Computed values

Task: estimate the PBEsol result for Zr5Pb3Sb [P63/mcm, No. 193].
Answer: volume 22.4 Å³ per atom